{"compound": "α-AlF₃(011̄2), five-coordinated site", "system": "reaction Al* + 3 F* + HBr(g) → Al vacancy + AlF2Br(g) + HF(g) at a top Al atom (originally bonded to 5 F), 1.92 nm² supercell", "method": "HSE06-D3(BJ)//r²SCAN+rVV10", "remark": "r2SCAN+rVV10 missed its lab check on which materials etch", "overall reaction energy, normalized per atom removed [eV]": 5.37}
{"compound": "amorphous SiO2 with 4.1 OH per nm²", "system": "MoCl5 adsorbed on a full inhibitor layer of butanoic acid (bound by nPrCOOH + OH* → C4H7O2* + H2O; 3.4 per nm²), less one molecule per cell,, 1.45 nm² cell", "method": "transition-state theory on rev-vdW-DF2//r²SCAN+rVV10", "remark": "not checked against measurements; one patch of a glass that a learned potential made; the slab has a lower form; with estimated vibrations", "Arrhenius activation energy of molecular desorption at 400 °C [eV]": 0.97, "base-10 logarithm of the rate constant for desorption of the intact molecule in s⁻¹ at 250 °C": 8.4, "base-10 logarithm of the rate constant for desorption of the intact molecule in s⁻¹ at 400 °C": 10.5, "base-10 logarithm of the rate constant for desorption of the intact molecule in s⁻¹ at 550 °C": 11.8}
{"compound": "clean TiN(100)", "system": "MoF6 adsorbed on a full inhibitor layer of acetylacetone (enol) (bound by Hacac → C5H7O2* + ½ H2; 3.4 per nm²), surface cell area 1.78 nm²", "method": "r²SCAN+rVV10", "remark": "its electronic state is in doubt; the adsorbed precursor is ionized, so this holds only at about one per cell", "minimum interatomic distance between F of the adsorbed molecule and H of the inhibitor layer [Å]": 2.18, "z(Mo, precursor) − z(top heavy atom, undisturbed layer) [Å]": 2.5, "adsorbate net charge from Bader analysis [e]": -0.98}
{"compound": "an adlayer of OH on Ru/Si-terminated CsCl-type RuSi(110)", "system": "0.97 nm² cell", "method": "RPBE//rev-vdW-DF2", "remark": "not checked against measurements; the surface itself rearranges", "average formation energy per adsorbate with respect to H₂O and H₂ gases, 14.4 adsorbates/nm² [eV]": 0.17}
{"compound": "gas-phase ion-pair formation e⁻ + AlH2(SiMe3) → AlH2⁻ + SiMe3⁺ + e⁻", "method": "B2GP-PLYP-D3(BJ)//ωB97X-D3(BJ)", "remark": "not checked against measurements", "reaction threshold energy from thermochemistry at 0 K [eV]": 8.12}
{"compound": "the (323) twin boundary in C11b MoSi2", "method": "RPBE", "remark": "not checked against measurements", "W_sep [J/m2]": 2.86}
{"compound": "(110)-oriented silicon with hydrogen surface termination outside the reaction site", "system": "band of the Si-H stretch of SiH3 bonded to Si (one mode per cell) at the reacting site before the step SiH3* → SiH* + H2(g) (at two bonded surface atoms (Si-SiH3 and Si-H)), 1.3 nm² surface cell", "method": "r²SCAN+rVV10", "average interatomic distance in the bonds that stretch [Å]": 1.480, "interatomic force constant along the bond axis, from the Cartesian Hessian [eV/Å²]": 17.0}
{"compound": "gas-phase reaction TaCl4(OMe) → TaCl4 + OMe", "method": "a collision-limit estimate on ωB97M-V//PBE0-D3(BJ)", "remark": "not checked against measurements; unsure, as CCSD(T) disagrees", "maximum possible log10 k∞ at 200 °C, k∞ in s⁻¹": -22.4, "maximum possible log10 k∞ at 300 °C, k∞ in s⁻¹": -15.2, "maximum possible log10 k∞ at 400 °C, k∞ in s⁻¹": -10.2}